Cs5Nb2S4Br9 (space group Immm)
functional: DD-RSH-CAM
calculated widest gap near the Fermi level: 4.222 eV
calculated gap between filled and empty levels: 4.222 eV

palmierite-type Ba3Nb2O8 (space group R-3m), As substituting for O (2-fold site), 1 in 16
functional: HSE06
calculated widest gap near the Fermi level: 2.716 eV
net spin moment of the cell: 1 μB
largest spin moment on one atom: 0.357 μB